Calculated properties

crystal & space group & case & method & volume per atom [Å^3/atom] \\
\hline
Y2Ni2Te & P-6m2 & +2% biaxial strain in the (0001) plane & r2SCAN meta-GGA & 23 \\
copper fluoride (CuF3) & R-3c, no. 167 & +2.4% biaxial strain in the (10-10) plane & vdW-DF2 & 13 \\